Computed values

orthorhombic BeNa₂S₂ (space group Ibam, #72)
functional: r2SCAN meta-GGA
hole mass parallel to the c-axis: 1.3 m0
a-axis hole effective mass: 3.1 m0
effective hole mass parallel to b: 27 m0

Y8Pt (space group P-62m)
functional: r2SCAN meta-GGA
unscreened plasma frequency: 1.67 eV
RMS Fermi velocity: 1.91 ×10⁵ m/s
ρ·λ: 36.9 ×10⁻¹⁶ Ω m²
minimum plasma energy ħω_p: 1.24 eV
maximum plasma frequency: 2.31 eV
ρλ along the most favorable axis: 19.2 ×10⁻¹⁶ Ω m²

orthorhombic Ag₂O₇SrTa₂ (space group Immm, #71)
functional: r2SCAN shifted to the HSE06 gap
static refractive index n(0): 2.13
ion-clamped dielectric constant: 4.55
589 nm refractive index: 2.21
birefringence in the long-wavelength limit: 0.095
Δn(589 nm): 0.128
Abbe number: 16

ScHfCu2 (space group Fm-3m)
functional: r2SCAN meta-GGA
nearest-neighbour bond length d(Hf–Cu): 2.79 Å
nearest-neighbour bond length d(Sc–Cu): 2.79 Å

monoclinic As₂La₄N₂Se (space group C2/m, #12)
functional: r2SCAN+rVV10
electronic density of states at the Fermi level N(EF): 0.042 per eV per atom

monoclinic Pd₂Zn₃Zr₂ (space group C2/m, #12)
functional: r2SCAN meta-GGA
number of electrons in occupied 4d states per Zr atom: 3.3
centroid of the occupied Zr 4d PDOS (EF = 0): -2.09 eV
number of electrons in occupied 4d states per Pd atom: 9.3
centroid of the occupied Pd 4d PDOS (EF = 0): -3.81 eV
number of electrons in occupied 3d states per Zn atom: 9.9
centroid of the occupied Zn 3d PDOS (EF = 0): -7.41 eV

trigonal CaPaS₆U (space group P3̄1c, #163)
functional: r2SCAN+rVV10
absolute value of the spin moment μS at the U site (SOC included): 1.06 μ_B
net spin magnetic moment including spin–orbit interaction: 0.92 μB per formula unit

orthorhombic BRh₅Si₂ (space group Pbam, #55)
functional: r2SCAN meta-GGA
nearest-neighbour bond length d(Rh–B): 2.03 Å
nearest-neighbour bond length d(Rh–Si): 2.35 Å

La3Co4Zn2 (space group C2/m)
functional: r2SCAN meta-GGA
C44: 19.1 GPa
C55: 17.9 GPa
C66: 14.0 GPa
C15: -9.5 GPa
C25: 7.3 GPa
C35: 17.9 GPa

Ti2PtGa (space group P4/mmm)
functional: r2SCAN meta-GGA
hyperbolic window width: 0.00 eV
mean imaginary dielectric constant ε₂ due to interband transitions at wavelengths of 800 to 2500 nm: 50

ThCr2Si2-type As₂Ni₂Sm
functional: r2SCAN meta-GGA
imaginary part of the interband dielectric function at 0.5 eV: 41
imaginary part of the interband dielectric function at 0.75 eV: 39
imaginary part of the interband dielectric function at 1 eV: 33
imaginary part of the interband dielectric function at 1.25 eV: 22
imaginary part of the interband dielectric function at 1.5 eV: 19
imaginary part of the interband dielectric function at 2 eV: 15

cubic CaLa₃Rh (space group Pm3̄m, #221)
functional: r2SCAN meta-GGA
remark: metallic, and in good metals electrons carry most of the heat
K/G: 3.27
P-wave velocity VP: 3.25 km s⁻¹
sound velocity vT (shear mode): 1.51 km s⁻¹
Debye sound velocity vD: 1.71 km s⁻¹
Debye temperature: 152 K
κ_min: 0.31 W m-1 K-1